With harmonic transition-state theory on r2SCAN+rVV10//rev-vdW-DF2, we obtain for the elementary step RhCl(CO)$_{2}$* → Rh(CO)$_{2}$* + Cl* on Cl-covered Rh(211) with 5.6 preadsorbed Cl atoms per nm² (A = 1.07 nm²) (remark: the same calculation in rev-vdW-DF2 missed its lab check on clean surfaces' barriers; the layer rearranges into a higher form than its reference, and a lower one may exist; no saddle, and the path may rise further; the slab's lower magnetic state isn't used; may be too fast, as any rise to the separated fragments isn't counted) a log10 of the forward rate constant in s⁻¹ (200 °C) of 9.1, a log10 of the forward rate constant in s⁻¹ (300 °C) of 9.7 and a log10 of the forward rate constant in s⁻¹ (400 °C) of 10.1.
With harmonic transition-state theory on r2SCAN+rVV10//rev-vdW-DF2, we obtain for the reaction Ti(CH3)Cl3* → TiCl3* + CH3* on Al-terminated γ-TiAl(110) precovered with 6.6 C2H5 per nm² (A = 1.37 nm²) (remark: the same calculation in rev-vdW-DF2 missed its lab check on clean surfaces' barriers; the surface itself rearranges; an adsorbed state may be short-lived; the barrier may be far too high, as the path may not begin at the reactant's lowest pose; the energy of spin polarization is rev-vdW-DF2's; the layer rearranges into a higher form than its reference, and a lower one may exist; may include a further rebuilding of the surface; the slab's lower magnetic state isn't used; may be too fast, as any rise to the separated fragments isn't counted) a log10 of the forward rate constant in s⁻¹ (200 °C) of -21.7, a log10 of the forward rate constant in s⁻¹ (300 °C) of -16.3 and a log10 of the forward rate constant in s⁻¹ (400 °C) of -12.5.
With harmonic transition-state theory on rev-vdW-DF2, we obtain for H loss from Ta(CH$_{3}$O)(NH$_{3}$)* to give Ta(CH$_{3}$O)(NH$_{2}$)* and H* on the N-terminated (10-11) facet of epsilon-TaN (remark: this method missed its lab check on barriers) a log10 of the forward rate constant in s⁻¹ (200 °C) of 8.7, a log10 of the forward rate constant in s⁻¹ (300 °C) of 9.4, a log10 of the forward rate constant in s⁻¹ (400 °C) of 9.8 and a log10 of the backward rate constant in s⁻¹ (300 °C, per site at unit coverages) of -4.7.
With harmonic transition-state theory on RPBE//rev-vdW-DF2, we obtain for HCOOH* → HCO* + OH* on Ir(111) precovered with 7.8 Cl atoms/nm² (A = 1.03 nm²) (remark: the layer rearranges into a higher form than its reference, and a lower one may exist; the search may have missed a lower arrangement of the layer) a log10 of the forward rate constant in s⁻¹ (200 °C) of -12.3, a log10 of the forward rate constant in s⁻¹ (300 °C) of -8.4, a log10 of the forward rate constant in s⁻¹ (400 °C) of -5.6, a log10 of the backward rate constant in s⁻¹ (300 °C, per site at unit coverages) of 5.7 and a log10 of the reaction probability per collision from the gas (300 °C, if the layer doesn't block it) of -24.7.
Calculations on the cleavage of adsorbed SiIOCH(CH$_{3}$)$_{2}$ into adsorbed SiOCH(CH$_{3}$)$_{2}$ and one I adatom on the Si-terminated (021) face of TiSi$_{2}$ in the C49 structure (lattice constants ordered a < c < b) with harmonic transition-state theory on optB88-vdW//rev-vdW-DF2 (remark: the same calculation in rev-vdW-DF2 missed its lab check on barriers; the surface itself rearranges; no saddle, as the path falls straight to the products) yield a log10 of the forward rate constant in s⁻¹ (200 °C) of 11.9, a log10 of the forward rate constant in s⁻¹ (300 °C) of 12.0, a log10 of the forward rate constant in s⁻¹ (400 °C) of 12.1 and a log10 of the backward rate constant in s⁻¹ (300 °C, per site at unit coverages) of 6.3.
Calculations on the reaction Co(Me-amd)2* → Co(CH3NC(CH2)NCH3)(Me-amd)* + H* on Si-terminated CoSi2(111) precovered with 6.1 I per nm² (1.49 nm² cell, Me-amd: N,N'-dimethylacetamidinate) with harmonic transition-state theory on r2SCAN+rVV10//rev-vdW-DF2 (remark: the same calculation in rev-vdW-DF2 missed its lab check on clean surfaces' barriers; an adsorbed state may be short-lived; the surface itself rearranges; the search may have missed a lower arrangement of the layer; may be too fast, as any rise to the separated fragments isn't counted; may be bound too weakly, as this method favours another spin) yield a log10 of the forward rate constant in s⁻¹ (200 °C) of -9.9, a log10 of the forward rate constant in s⁻¹ (300 °C) of -6.3 and a log10 of the forward rate constant in s⁻¹ (400 °C) of -3.7.
Calculations on CH$_{3}$NC(CH$_{2}$)NCH$_{2}$* dissociating to CH$_{3}$NC(CH$_{2}$)N* + CH$_{2}$* on Al/Cu-terminated η2 CuAl(001) in the b < c < a axis convention with harmonic transition-state theory on RPBE//rev-vdW-DF2 yield a log10 of the forward rate constant in s⁻¹ (200 °C) of -2.0, a log10 of the forward rate constant in s⁻¹ (300 °C) of 0.7, a log10 of the forward rate constant in s⁻¹ (400 °C) of 2.7 and a log10 of the backward rate constant in s⁻¹ (300 °C, per site at unit coverages) of -7.1.
Calculations on Al(CH$_{3}$)$_{2}$Cl* → Al(CH$_{3}$)Cl* + CH$_{3}$* on Al-terminated NiAl(100) with harmonic transition-state theory on RPBE//rev-vdW-DF2 (remark: it probably has a faster way to split) yield a log10 of the forward rate constant in s⁻¹ (200 °C) of 12.4, a log10 of the forward rate constant in s⁻¹ (300 °C) of 12.4, a log10 of the forward rate constant in s⁻¹ (400 °C) of 12.4, a log10 of the backward rate constant in s⁻¹ (300 °C, per site at unit coverages) of 6.4 and a log10 of the reaction probability per collision from the gas (300 °C) of 0.0.
Calculations on the formation of 2 SiH$_{3}$* from Si$_{2}$H$_{6}$* on the Si termination of HfSi(210) (cell axes ordered b < c < a) with harmonic transition-state theory on optB88-vdW//rev-vdW-DF2 (remark: the same calculation in rev-vdW-DF2 missed its lab check on barriers; an adsorbate has partly split) yield a log10 of the forward rate constant in s⁻¹ (200 °C) of 7.1, a log10 of the forward rate constant in s⁻¹ (300 °C) of 8.1 and a log10 of the forward rate constant in s⁻¹ (400 °C) of 8.9.
With harmonic transition-state theory on r2SCAN+rVV10//rev-vdW-DF2, we obtain for the elementary step Ru(acac)2(CO)$_{2}$* → Ru(CH$_{3}$C(O)CHC(CH$_{2}$)O)(acac)(CO)$_{2}$* + H* on Ru(0001) with 12.6 Si nm⁻² preadsorbed (1.59 nm² cell, acac: acetylacetonate) (remark: the same calculation in rev-vdW-DF2 missed its lab check on clean surfaces' barriers; the surface itself rearranges; an adsorbed state may be short-lived; the layer has a lower arrangement that the search missed; the search may have missed a lower arrangement of the layer; DFT didn't follow the whole path; may be too fast, as any rise to the separated fragments isn't counted) a log10 of the forward rate constant in s⁻¹ (200 °C) of 6.4, a log10 of the forward rate constant in s⁻¹ (300 °C) of 7.2 and a log10 of the forward rate constant in s⁻¹ (400 °C) of 7.7.
Calculations on the reaction cyclo[CH(SiI$_{2}$)CHCHCHCH]* → cyclo[CH(SiI)CHCHCHCH]* + I* on Si-terminated hexagonal MoSi$_{2}$(10-11) with harmonic transition-state theory on rev-vdW-DF2 (remark: this method missed its lab check on barriers; the surface itself rearranges; the saddle has no imaginary mode on a rigid slab; the barrier may be too low, as DFT didn't follow the whole path) yield a log10 of the forward rate constant in s⁻¹ (200 °C) of 11.0, a log10 of the forward rate constant in s⁻¹ (300 °C) of 11.2, a log10 of the forward rate constant in s⁻¹ (400 °C) of 11.4 and a log10 of the backward rate constant in s⁻¹ (300 °C, per site at unit coverages) of 1.6.
With harmonic transition-state theory on optB88-vdW//rev-vdW-DF2, we obtain for the reaction HCHO* → CH2* + O* on Mo(110) precovered with 1.7 C6H6 per nm² (1.75 nm² cell) (remark: the same calculation in rev-vdW-DF2 missed its lab check on clean surfaces' barriers) a log10 of the forward rate constant in s⁻¹ (200 °C) of 8.9, a log10 of the forward rate constant in s⁻¹ (300 °C) of 9.7, a log10 of the forward rate constant in s⁻¹ (400 °C) of 10.2 and a log10 of the backward rate constant in s⁻¹ (300 °C, per site at unit coverages) of -5.4.
With harmonic transition-state theory on rev-vdW-DF2, we obtain for the H-transfer step from adsorbed CH$_{2}$C(O)CHC(O)O to the Pt(111) surface, CH$_{2}$C(O)CHC(O)O* → CHC(O)CHC(O)O* + H* (remark: this method missed its lab check on barriers) a log10 of the forward rate constant in s⁻¹ (200 °C) of 3.9, a log10 of the forward rate constant in s⁻¹ (300 °C) of 5.5, a log10 of the forward rate constant in s⁻¹ (400 °C) of 6.6 and a log10 of the backward rate constant in s⁻¹ (300 °C, per site at unit coverages) of 6.8.
Calculations on the reaction AlH3(N(CH3)3)* → AlH2(N(CH3)3)* + H* on Al-terminated θ-CuAl2(001) precovered with 0.5 iPr-amd per nm² (1.83 nm² cell, iPr-amd: N,N'-diisopropylacetamidinate) with harmonic transition-state theory on r2SCAN+rVV10//rev-vdW-DF2 (remark: the same calculation in rev-vdW-DF2 missed its lab check on clean surfaces' barriers; may be too fast, as any rise to the separated fragments isn't counted) yield a log10 of the forward rate constant in s⁻¹ (200 °C) of 6.6, a log10 of the forward rate constant in s⁻¹ (300 °C) of 7.9, a log10 of the forward rate constant in s⁻¹ (400 °C) of 8.7 and a log10 of the reaction probability per collision from the gas (300 °C, if the layer doesn't block it) of 0.0.
Calculations on the reaction Ni(CH2CHCH2)(Cp)* → Ni(CH2CCH2)(Cp)* + H* on Si-terminated NiSi2(111) precovered with 7.8 Cl per nm² (A = 1.15 nm²) with harmonic transition-state theory on r2SCAN+rVV10//rev-vdW-DF2 (remark: the same calculation in rev-vdW-DF2 missed its lab check on clean surfaces' barriers; the surface itself rearranges; the layer rearranges into a higher form than its reference, and a lower one may exist; may be too fast, as any rise to the separated fragments isn't counted) yield a log10 of the forward rate constant in s⁻¹ (200 °C) of -18.8, a log10 of the forward rate constant in s⁻¹ (300 °C) of -13.5, a log10 of the forward rate constant in s⁻¹ (400 °C) of -9.7 and a log10 of the reaction probability per collision from the gas (300 °C, if the layer doesn't block it) of -24.5.
Calculations on SiH$_{3}$Cl* scission to SiH$_{2}$Cl* + H* on Si-terminated PtSi (011) (axis convention b < a < c) precovered by 5.1 F nm⁻² (A = 1.58 nm²) with harmonic transition-state theory on rev-vdW-DF2 (remark: this method missed its lab check on clean surfaces' barriers) yield a log10 of the forward rate constant in s⁻¹ (200 °C) of 4.7, a log10 of the forward rate constant in s⁻¹ (300 °C) of 6.1 and a log10 of the forward rate constant in s⁻¹ (400 °C) of 7.1.
Calculations on the reaction Hf(CH3)(NH3)Cp2* → Hf(CH3)Cp2* + NH3* on Hf/N-terminated HfN(100) with harmonic transition-state theory on r2SCAN+rVV10//rev-vdW-DF2 (remark: the same calculation in rev-vdW-DF2 missed its lab check on barriers) yield a log10 of the forward rate constant in s⁻¹ (200 °C) of 8.9, a log10 of the forward rate constant in s⁻¹ (300 °C) of 9.7, a log10 of the forward rate constant in s⁻¹ (400 °C) of 10.3 and a log10 of the backward rate constant in s⁻¹ (300 °C, per site at unit coverages) of -2.3.
With harmonic transition-state theory on r2SCAN+rVV10//rev-vdW-DF2, we obtain for the reaction WF6* → WF5* + F* on Si-terminated tetragonal WSi2(112) precovered with 4.8 I per nm² (1.24 nm² cell) (remark: the same calculation in rev-vdW-DF2 missed its lab check on clean surfaces' barriers; the surface itself rearranges; the layer rearranges into a higher form than its reference, and a lower one may exist; the barrier may be far too high, as the top wasn't joined to the reactant; no saddle, as the path falls straight to the products; may be too fast, as any rise to the separated fragments isn't counted) a log10 of the forward rate constant in s⁻¹ (200 °C) of 5.0, a log10 of the forward rate constant in s⁻¹ (300 °C) of 6.2, a log10 of the forward rate constant in s⁻¹ (400 °C) of 7.0 and a log10 of the reaction probability per collision from the gas (300 °C, if the layer doesn't block it) of -7.1.
Calculations on the reaction NiCpN* → NiN* + (Cp)* on Al-terminated Ni2Al3(10-11) with harmonic transition-state theory on rev-vdW-DF2 (remark: this method missed its lab check on barriers; the surface itself rearranges; only an estimate, as no saddle converged; further bonds break past the saddle) yield a log10 of the forward rate constant in s⁻¹ (200 °C) of 3.2, a log10 of the forward rate constant in s⁻¹ (300 °C) of 4.9, a log10 of the forward rate constant in s⁻¹ (400 °C) of 6.1 and a log10 of the backward rate constant in s⁻¹ (300 °C, per site at unit coverages) of 11.1.
Calculations on the reaction Ti(CH3CH(CH3)O)2N* → Ti(CH3CH(CH3)O)N* + CH3CH(CH3)O* on N/Ti-terminated TiN(100) with harmonic transition-state theory on RPBE//rev-vdW-DF2 yield a log10 of the forward rate constant in s⁻¹ (200 °C) of -7.2, a log10 of the forward rate constant in s⁻¹ (300 °C) of -3.8, a log10 of the forward rate constant in s⁻¹ (400 °C) of -1.5 and a log10 of the backward rate constant in s⁻¹ (300 °C, per site at unit coverages) of 6.0.
With harmonic transition-state theory on rev-vdW-DF2, we obtain for the reaction Si$_{3}$H$_{8}$* + Cl* → SiH$_{3}$SiH$_{2}$SiH$_{2}$* + HCl* on Si-terminated TaSi$_{2}$(10-12) precovered with 7.9 Cl per nm² (A = 1.53 nm²) (remark: this method missed its lab check on clean surfaces' barriers; the surface itself rearranges; the layer rearranges into a lower form than its reference; an adsorbed state may be short-lived; it may split as it lands; the layer has a lower arrangement that the search missed; the barrier may be too high, as the path starts above the reactants' lowest state; the layer rearranges into a higher form than its reference, and a lower one may exist; may include a further rebuilding of the surface; may be too fast, as any rise to the separated fragments isn't counted) a log10 of the forward rate constant in s⁻¹ (200 °C, per site at unit coverages) of -11.4, a log10 of the forward rate constant in s⁻¹ (300 °C, per site at unit coverages) of -7.4 and a log10 of the forward rate constant in s⁻¹ (400 °C, per site at unit coverages) of -4.6.
Calculations on the reaction WO2Cl2* + AlH2* → AlH2Cl* + WO2Cl* on W(110) with harmonic transition-state theory on optB88-vdW//rev-vdW-DF2 (remark: the same calculation in rev-vdW-DF2 missed its lab check on barriers; a pose with a barely broken bond is lower; an earlier saddle may be higher) yield a log10 of the forward rate constant in s⁻¹ (200 °C, per site at unit coverages) of 10.3, a log10 of the forward rate constant in s⁻¹ (300 °C, per site at unit coverages) of 10.5 and a log10 of the forward rate constant in s⁻¹ (400 °C, per site at unit coverages) of 10.7.
With harmonic transition-state theory on RPBE//rev-vdW-DF2, we obtain for cleavage of SiH$_{2}$Cl$_{2}$* into SiH$_{2}$Cl* + Cl* on a δ-Ni$_{2}$Si(100) slab (cell axes b < a < c) terminated by Ni and pre-covered by 13.4 Si per nm² (A = 1.05 nm²) (remark: the surface itself rearranges; the reactant is unbound in this method, so this means little) a log10 of the forward rate constant in s⁻¹ (200 °C) of 7.5, a log10 of the forward rate constant in s⁻¹ (300 °C) of 8.3 and a log10 of the forward rate constant in s⁻¹ (400 °C) of 8.8.
Calculations on the reaction Al(EtCp)Cl* → Al(EtCp)* + Cl* on Al/Ir-terminated IrAl(110) with harmonic transition-state theory on r2SCAN+rVV10//rev-vdW-DF2 (remark: the same calculation in rev-vdW-DF2 missed its lab check on barriers; an adsorbate's ring lies on the surface, and has nearly left its metal) yield a log10 of the forward rate constant in s⁻¹ (200 °C) of -2.1, a log10 of the forward rate constant in s⁻¹ (300 °C) of 0.4 and a log10 of the forward rate constant in s⁻¹ (400 °C) of 2.1.